First-principles data

According to PBEsol, trigonal Cd1 Pt2 Se3 (space group P-3m1) has a formation energy of -0.42 eV per atom.
According to PBE, FeNi (space group Pm-3m) (remark: doubtful: it includes the strain energy of another functional's geometry) has a formation energy of 0.10 eV per atom.
At the SevenNet-0 (machine-learned potential) level, tetragonal O6 Ru1 Sn1 Sr2 (space group I4/m) shows a formation energy of -1.98 eV per atom.
According to PBEsol, Ge2SSe (space group P4/nmm) has a formation energy of -0.27 eV per atom.
At the rVV10 level, Ag2CuSn (space group I-4m2) shows a formation energy of 0.08 eV per atom.
According to PBE, orthorhombic Co1 Sm2 Sn1 Zn4 (space group Cmcm) has a formation energy of -0.35 eV per atom.
At the PBEsol level, Li3SbNi2O6 (space group C2/c) (remark: doubtful: it includes the strain energy of another functional's geometry) shows a formation energy of -1.35 eV per atom.
According to r2SCAN, rhombohedral ordered Mg0.625Zn0.375Se (space group R3m) (remark: doubtful: it includes the strain energy of another functional's geometry) has a formation energy of -1.10 eV per atom.
According to MACE-MPA-0 (machine-learned potential), orthorhombic Ge2 Hf1 O6 Ti1 (space group Pmm2) has a formation energy of -2.40 eV per atom.
According to PBEsol, trigonal C1 Ge1 Sn1 Ta1 (space group P3m1) has a formation energy of 0.37 eV per atom.
According to r2SCAN, rhombohedral ordered RuGe0.75Si0.25 (space group R3) (remark: doubtful: it includes the strain energy of another functional's geometry) has a formation energy of -0.36 eV per atom.
According to PBEsol, RuCoAl2 (space group Fm-3m) has a formation energy of -0.64 eV per atom.
According to PBEsol, monoclinic ordered Ta0.5Nb0.5N (space group Cm) has a formation energy of -1.31 eV per atom.
According to PBE+U, monoclinic Mn2 Ni1 O6 V1 (space group P21/m) has a formation energy of -1.89 eV per atom.
According to PBEsol, orthorhombic Ge1 O8 Pb2 Si1 (space group Cmm2) has a formation energy of -1.48 eV per atom.
At the PBE level, hexagonal C5 Cu3 Ni6 Pt3 (space group P-62m) shows a formation energy of 0.45 eV per atom.
According to PBEsol, orthorhombic Hf1 O6 Pb2 Ti1 (space group Imm2) has a formation energy of -2.45 eV per atom.
According to LDA, rhombohedral Bi2 Ge1 Se2 Te2 (space group R3m) (remark: doubtful: it includes the strain energy of another functional's geometry) has a formation energy of -0.19 eV per atom.
At the PBEsol level, tetragonal Ca1 Ga2 Si2 (space group P4mm) shows a formation energy of -0.08 eV per atom.
According to LDA, orthorhombic ordered WS1.5Te0.5 (space group Imm2) has a formation energy of -0.80 eV per atom.
At the SevenNet-l3i5 (machine-learned potential) level, PbSnSSe (space group Pmm2) shows a formation energy of -0.48 eV per atom.
According to PBE, trigonal Ge2 Sb1 Te5 Y1 (space group P3m1) (remark: doubtful: it includes the strain energy of another functional's geometry) has a formation energy of -0.46 eV per atom.
At the LDA level, trigonal Mo1 S2 Se2 W1 (space group P3m1) (remark: doubtful: it includes the strain energy of another functional's geometry) shows a formation energy of -0.86 eV per atom.
At the PET-OMat-S (machine-learned potential) level, C40 tantalum digermanide shows a formation energy of -0.23 eV per atom.